compound & system & method & remark & stable charge with the Fermi level at the VBM of Si [e] & stable charge with the Fermi level at the CBM of Si [e] \\
\hline
interstitial H near the Al2O3/Si(001) interface & 0.5 Å into the amorphous Al2O3 from interface 1, the upper (001) face of Si against Al2O3, bonded to 1 O at charge +1, bonded to 1 Al at charge -1 & r2SCAN & one site in one model; shallow levels aren't counted; its rebonding leaves an atom further out short of a bond; its depth differs with its charge & 1 & -1 \\